Calculated properties

Task: estimate the ωB97M(2)//PBE0-D3(BJ) result for the gas-phase reaction NbF4(SH) → NbF4 + SH (remark: not checked against measurements).
Answer: ΔH$_{diss}$(298 K) of the bond 273.9 kJ/mol

Task: estimate the r²SCAN result for Er-doped wurtzite AlN with Er on 8.33% of cation sites (zero pressure, one Al$_{44}$Er$_{4}$N$_{48}$ SQS, single-domain state) (remark: not checked against measurements).
Answer: piezoelectric coefficient e$_{33}$ 1.64 C m⁻², piezoelectric coefficient e$_{31}$ -0.63 C m⁻², piezoelectric coefficient e$_{15}$ -0.31 C m⁻² and piezoelectric modulus e$_{31}$,f of a laterally clamped film -1.20 C m⁻²

Q: What does vdW-DF2 give for NEt3 adsorbed on Co(0001), with a full layer of H in fcc hollows (adsorbed without dissociation, 1.19/nm²) (remark: not checked against measurements)?
A: The electronic adsorption energy ΔE$_{ads}$, exothermic negative is -0.49 eV.

Q: What does LAK on r2SCAN geometries give for an O atom (neighbours Ga at 1.81 Å (which has 3 O), Ga at 1.90 Å (5 O), In at 2.28 Å (6 O); 2.92 Å from the defect) at an O vacancy (charge +1; the missing O was bonded to 2 In and 1 Ga; nearest metals Ga at 2.0 Å, In at 2.3 Å, In at 2.4 Å, Ga at 2.9 Å and In at 3.5 Å) in amorphous indium gallium oxide with an atomic In:Ga ratio of 3:1 (remark: a learned potential made the glass; it may ionize in a larger cell; this form is never the stable one in HSE06)?
A: The site-projected s spin magnetisation (PAW sphere) is 0.004 electrons and the p spin population ρ$_{p}$ inside the atom's PAW sphere is 0.031 electrons.

Q: What does RPBE on rescaled r2SCAN geometries give for one hydrogen atom introduced into the amorphous WN structure (average over simulation cells, zero-point energy not included) (remark: not checked against measurements; for H in metallic glasses such barriers are mostly above the measured ones; a learned potential made the glass)?
A: The per-atom permeation barrier relative to gaseous H$_{2}$ is 1.34 eV and the activation energy of the diffusion coefficient is 1.43 eV.

Q: What does r²SCAN give for an O atom (bonded to 3 In and 1 Ga at 1.87 to 2.40 Å) in amorphous InGaZnO$_{4}$ cooled from the melt at 3 K/ps (sample 1, generated by quenching, no defect introduced) (remark: such values missed their lab check; a learned potential made the glass; the sign means little, as η is near 1)?
A: The ¹⁷O quadrupole coupling constant (C_Q) is 2.09 MHz and the EFG tensor asymmetry is 0.91.

Q: What does r²SCAN give for a Ga atom (bonded to 5 O; 3.54 Å from the defect) at interstitial H (charge +1; as a hydroxyl; nearest metals Ga at 2.2 Å, Ga at 2.3 Å, Ga at 2.6 Å, Ga at 2.9 Å and Ga at 2.9 Å) in Ga$_{2}$O$_{3}$ (amorphous) (remark: such values missed their lab check; a learned potential made the glass; includes a lasting rearrangement of the glass)?
A: The ⁷¹Ga NMR quadrupolar coupling parameter C_Q is 10.5 MHz and the EFG tensor asymmetry is 0.33.

Task: estimate the r2SCAN+rVV10 result for a surface Ru atom (bonded to H, O and 9 Ru; 1.1 Å below the adsorbate-free surface's top heavy atom) beside reacted GeH4 (split into GeH3 (on Ru) and H (on Ru)) on Ru(0001), with a quarter layer of O in hcp hollows (2×2) (coverage 0.99 per nm²) (remark: other products may be lower).
Answer: internuclear distance of the ruthenium-hydrogen bond 2.00 angstrom, internuclear distance of the ruthenium-oxygen bond 2.01 angstrom, shortest Ru-Ru bond distance 2.56 angstrom and upper end of the Ru–Ru bond-length range 2.84 angstrom

Task: estimate the ωB97M-V//ωB97X-D3(BJ) result for the gas-phase dissociation MnO3Cl⁻ → MnO2Cl⁻ + O (remark: not checked against measurements; unsure, as CCSD(T) disagrees; the double hybrid and the other functionals disagree; a ground state's spin is unsure).
Answer: dissociation energy at 0 K 2.97 eV

Q: What does LDA on r2SCAN+rVV10 geometries give for an isolated slab with 5 metal-atom layers built from bulk P42/nmc Hf$_{0.5}$Zr$_{0.5}$O$_{2}$ in the (101) orientation (Miller indices referred to a 3.6 × 3.6 × 5.2 Å cell, alternating Hf and Zr planes, under +1.5% biaxial strain, clean surfaces) (remark: not checked against measurements; it may have no barrier to the lower form; only metastable)?
A: The specific surface energy (mean of both faces, relative to the equally strained crystal) is 1.50 J/m², the E − E$_{bulk}$(monoclinic P21/c, unstrained) is 543.0 meV per cation and the vacuum level offset ΔE$_{vac}$ (positive polar face minus negative polar face) is -0.08 eV.

Q: What does detailed balance with unit sticking on RPBE//rev-vdW-DF2 give for HCHO adsorbed on Si-terminated tetragonal WSi2(112) (remark: the same calculation in rev-vdW-DF2 missed its lab check on binding energies)?
A: The desorption rate constant at 200 °C, log10(k/s⁻¹) is 4.9, the desorption rate constant at 300 °C, log10(k/s⁻¹) is 7.0 and the desorption rate constant at 400 °C, log10(k/s⁻¹) is 8.5.

Q: What does r2SCAN+rVV10 give for a zero-bias MIM junction of FE HfO$_{2}$(001) (Pca2_1) with Pt(111) on both sides (8 cation planes thick, fcc Pt strained to fit the film, abrupt single-domain model, polarization counted from cubic fluorite, at the interface that the polarization points away from) (remark: not checked against measurements; the electrode is strained by up to 6.2%; an electrode reconstructed)?
A: The distance along the interface normal from the film's last cations to the 1st electrode layer is 3.14 angstrom, the intralayer buckling of the electrode's 1st layer is 0.08 angstrom, the Bader charge per unit area of the electrode half nearer the interface is 1.03 e/nm², the average Bader charge of the film's outermost O atoms is -1.11 e and the signed distance from the film's outermost cation plane to its outermost oxygen atom (outward positive) is 1.18 angstrom.

Q: What does ωB97M-V/C-PCM//B3LYP-D4 give for H$_{3}$PO$_{4}$ attack on a Si(OSiH$_{3}$)(OH)$_{2}$-OH cluster representing SiO$_{2}$ with Si–O bond rupture in aqueous medium (3 additional explicit water molecules, 1 M etchant, associative mechanism) (remark: this method missed its lab check; the change with temperature is unreliable)?
A: The log10 of the reaction rate per bond in 1/s from the Eyring equation at 80 °C with 1 M etchant is 3.8 and the log10 of the reaction rate per bond in 1/s from the Eyring equation at 160 °C with 1 M etchant is 3.6.

Q: What does r2SCAN+rVV10 give for the reaction B-N + H2 → B-H + H-N of one molecule with one B-N bond in amorphous sp²-bonded BN (at one 1.44 Å bond picked as typical, with the attacked B bonded to 3 N, and the leaving N to 3 B at angles of 110° and 119° to the bond) (remark: barely checked against measurements; the glass is a bond-switching model; other bonds change too; probably about 0.2 eV too low, to judge by coupled cluster on molecules)?
A: The TS energy (relative to the isolated molecule and bare glass) is 1.95 eV and the E$_{TS}$ − E(lowest state of the molecule beside the bond) is 2.02 eV.

Q: What does PBEsol ΔSCF on r2SCAN+rVV10 geometries give for a surface O atom (bonded to H and Zr, and to Zr of the adsorbate; 0.2 Å above the adsorbate-free surface's top heavy atom) beside the adsorbed product of the step (O)2Zr(NMe2)2* + H2O → (O)2Zr(NMe2)(OH)* + HNMe2 (earlier: Zr(NMe2)4 binds at O-H and loses NMe2 as HNMe2, then the grafted group loses NMe2 as HNMe2 to another O-H) on hydroxylated ($\bar{1}$11) face of monoclinic-phase ZrO$_{2}$ bearing 4.5 bridging OH groups per square nanometer (areal coverage of 0.75 per square nanometer) (remark: its lab check passed, but had no case like this; the product may have lower forms)?
A: The O 1s BE (vs. E$_{vac}$ of the adsorbate-free surface, one-point calibration to experiment) is 536.15 eV and the O 1s binding energy shift relative to the substrate peak is 1.32 eV.

Q: What does ωB97X-D3(BJ) give for gaseous AlH2(OSiMe3) (name: dihydrido(trimethylsiloxo)aluminium)?
A: The Al(center)–H(ligand) distance is 1.580 angstrom, the d(Al–O) is 1.682 angstrom, the θ(H–Al–H) is 123 deg, the narrowest H–Al–O angle is 118 deg and the largest H–Al–O bond angle is 119 deg.